Simulation summary

| Compound | Symmetry | System | Theory | Remark | Result |
|---|---|---|---|---|---|
| intermetallic RuAl | #221 | in uniaxial strain normal to (110), lateral lattice held | r2SCAN | run without spin, though a magnetic state lies lower at the highest stress; past the first instability in r2SCAN | stiffness of the softest long-wavelength acoustic wave (at 18% tensile strain) 26.9 GPa; stiffness of the softest long-wavelength acoustic wave (at 21% tensile strain) 17.8 GPa |
| TiN (titanium nitride) | #225 | under a constant hydrostatic pressure of 4 GPa, in tension along [111], other stresses relaxed, stress and strain counted from the hydrostatic state | r2SCAN | - | stiffness of the softest long-wavelength acoustic wave (at 15% tensile strain) 65.6 GPa |
| Mo | #229 | in shear on (001) along [100], other stresses relaxed | r2SCAN | - | stiffness of the softest long-wavelength acoustic wave (at 24.5% shear strain) 15.3 GPa |
| SiO₂ | #152 | α-quartz structure, in tension along [10-1-1], other stresses relaxed | r2SCAN | the indices depend on the axes' setting, which may be turned 180° about c from the usual one | stiffness of the softest long-wavelength acoustic wave (at 4.4% tensile strain) 13.5 GPa |
| Ta | #229 | under a constant hydrostatic pressure of 8 GPa, in tension along [111], other stresses relaxed, stress and strain counted from the hydrostatic state | r2SCAN | past the first instability in r2SCAN | stiffness of the softest long-wavelength acoustic wave (at 22.5% tensile strain) 16.2 GPa; stiffness of the softest long-wavelength acoustic wave (at 25% tensile strain) 10.2 GPa; stiffness of the softest long-wavelength acoustic wave (at 27.5% tensile strain) 2.4 GPa; stiffness of the softest long-wavelength acoustic wave (at 32.5% tensile strain) -12.9 GPa |
| MoSi₂ (molybdenum silicide) | #139 | C11b structure, in shear on (011) along [100], other stresses relaxed | r2SCAN | past the first instability in r2SCAN | stiffness of the softest long-wavelength acoustic wave (at 17.5% shear strain) 19.9 GPa |
| AlN | P63mc | wurtzite structure, in shear on (0001) along [1-100], other stresses relaxed | r2SCAN | - | stiffness of the softest long-wavelength acoustic wave (at 24.5% shear strain) 27.8 GPa |
| Cu | #225 | in biaxial tension in (111), equal strains in the plane, free along its normal | r2SCAN | past the first instability in r2SCAN | stiffness of the softest long-wavelength acoustic wave (at 12% biaxial strain) -2.2 GPa |
| InP (indium phosphide) | #216 | under a constant hydrostatic tension of 2 GPa, in tension along [100], other stresses relaxed, stress and strain counted from the hydrostatic state | r2SCAN | - | stiffness of the softest long-wavelength acoustic wave (at 30% tensile strain) 3.3 GPa |
| LiNbO₃ (lithium niobium oxide) | #161 | LiNbO3-type structure, in uniaxial strain normal to (11-20), lateral lattice held | r2SCAN | - | stiffness of the softest long-wavelength acoustic wave (at 7.5% tensile strain) 4.4 GPa |
| GaAs | F-43m | under a constant hydrostatic pressure of 4 GPa, in shear on (111) along [11-2], other stresses relaxed, stress and strain counted from the hydrostatic state | r2SCAN | - | stiffness of the softest long-wavelength acoustic wave (at 24.5% shear strain) 7.5 GPa |
| Ir | #225 | under a constant hydrostatic tension of 2 GPa, in tension along [111], other stresses relaxed, stress and strain counted from the hydrostatic state | r2SCAN | past the first instability in r2SCAN | stiffness of the softest long-wavelength acoustic wave (at 7.5% tensile strain) 111.4 GPa; stiffness of the softest long-wavelength acoustic wave (at 12.5% tensile strain) 44.7 GPa |
| TaN (tantalum nitride) | #187 | WC-type structure, in biaxial tension in (0001), equal strains in the plane, free along its normal | r2SCAN | past the first instability in r2SCAN | stiffness of the softest long-wavelength acoustic wave (at 16% biaxial strain) 26.8 GPa |
| ZrB₂ (zirconium boride) | #191 | AlB2-type structure, in shear on (11-20) along [0001], other stresses relaxed | r2SCAN | - | stiffness of the softest long-wavelength acoustic wave (at 14% shear strain) 128.8 GPa; stiffness of the softest long-wavelength acoustic wave (at 21% shear strain) 88.6 GPa |
| NiAl | Pm-3m | in uniaxial strain normal to (100), lateral lattice held | r2SCAN | run without spin, though a magnetic state lies lower at the highest stress | stiffness of the softest long-wavelength acoustic wave (at 18% tensile strain) 21.6 GPa |
| Ge | #227 | in tension along [210], other stresses relaxed | r2SCAN | - | stiffness of the softest long-wavelength acoustic wave (at 17.5% tensile strain) 9.7 GPa |
| ZnO (zinc oxide) | #186 | wurtzite structure, in shear on (10-10) along [0001], other stresses relaxed | r2SCAN | - | stiffness of the softest long-wavelength acoustic wave (at 21% shear strain) 17.0 GPa; stiffness of the softest long-wavelength acoustic wave (at 28% shear strain) 4.6 GPa |
| CdTe (cadmium telluride) | #216 | in tension along [111], other stresses relaxed | r2SCAN | - | stiffness of the softest long-wavelength acoustic wave (at 15% tensile strain) 5.1 GPa |
| TiSi2 | Fddd | C54 structure, axes b < a < c, in biaxial tension in (100), equal strains in the plane, free along its normal | r2SCAN | - | stiffness of the softest long-wavelength acoustic wave (at 8% biaxial strain) 33.6 GPa |
| ZrN (zirconium nitride) | #225 | in tension along [100], other stresses relaxed | r2SCAN | - | stiffness of the softest long-wavelength acoustic wave (at 5% tensile strain) 108.5 GPa; stiffness of the softest long-wavelength acoustic wave (at 7.5% tensile strain) 94.4 GPa |
| Al | #225 | in shear on (110) along [001], other stresses relaxed | r2SCAN | past the first instability in r2SCAN | stiffness of the softest long-wavelength acoustic wave (at 21% shear strain) 6.2 GPa; stiffness of the softest long-wavelength acoustic wave (at 24.5% shear strain) 0.1 GPa; stiffness of the softest long-wavelength acoustic wave (at 28% shear strain) -6.4 GPa |
| LiTaO₃ (lithium tantalum oxide) | #161 | LiNbO3-type structure, in tension along [2-1-10], other stresses relaxed | r2SCAN | - | stiffness of the softest long-wavelength acoustic wave (at 7.5% tensile strain) 24.9 GPa |
| Ru | P63/mmc | under a constant hydrostatic tension of 2 GPa, in shear on (0001) along [1-100], other stresses relaxed, stress and strain counted from the hydrostatic state | r2SCAN | - | stiffness of the softest long-wavelength acoustic wave (at 12.2% shear strain) 25.8 GPa |
| HfO₂ (hafnium oxide) | #14 | baddeleyite structure, axes a < b < c, β = 100°, in tension along [010], other stresses relaxed | r2SCAN | - | stiffness of the softest long-wavelength acoustic wave (at 10% tensile strain) 51.3 GPa |
| C | #227 | under a constant hydrostatic pressure of 4 GPa, in shear on (111) along [11-2], other stresses relaxed, stress and strain counted from the hydrostatic state | r2SCAN | - | stiffness of the softest long-wavelength acoustic wave (at 28% shear strain) 105.2 GPa |
| AlAs (aluminum arsenide) | #216 | in tension along [111], other stresses relaxed | r2SCAN | - | stiffness of the softest long-wavelength acoustic wave (at 15% tensile strain) 20.2 GPa |
| WSi₂ (tungsten silicide) | #139 | C11b structure, under a constant hydrostatic pressure of 4 GPa, in tension along [100], other stresses relaxed, stress and strain counted from the hydrostatic state | r2SCAN | - | stiffness of the softest long-wavelength acoustic wave (at 10% tensile strain) 119.6 GPa; stiffness of the softest long-wavelength acoustic wave (at 12.5% tensile strain) 96.5 GPa |
| Ga₂O₃ (gallium oxide) | #12 | β-gallia-type structure, axes b < c < a, β = 104°, in uniaxial strain normal to (001), lateral lattice held | r2SCAN | - | stiffness of the softest long-wavelength acoustic wave (at 7.5% tensile strain) 16.2 GPa; stiffness of the softest long-wavelength acoustic wave (at 9% tensile strain) 4.4 GPa |
| CoSi₂ (cobalt silicide) | #225 | fluorite-type structure, in tension along [110], other stresses relaxed | r2SCAN | - | stiffness of the softest long-wavelength acoustic wave (at 10% tensile strain) 20.6 GPa; stiffness of the softest long-wavelength acoustic wave (at 12.5% tensile strain) 13.9 GPa |
| Al₂O₃ (aluminum oxide) | #167 | corundum-type structure, in compression along [0001], other stresses relaxed | r2SCAN | - | stiffness of the softest long-wavelength acoustic wave (at 20% compressive strain) 114.3 GPa; stiffness of the softest long-wavelength acoustic wave (at 22% compressive strain) 64.2 GPa |
| Fe | #229 | in tension along [100], other stresses relaxed | PBEsol | - | stiffness of the softest long-wavelength acoustic wave (at 16.2% tensile strain) 13.4 GPa |
| Si | #227 | in compression along [110], other stresses relaxed | r2SCAN | - | stiffness of the softest long-wavelength acoustic wave (at 14% compressive strain) 5.7 GPa |